Computed values

HSE12 gives Co6Zn3Si2Ge (No. 65) (+2% biaxial strain in the (001) plane, other dimensions held) a calculated bandgap of 0.0 eV.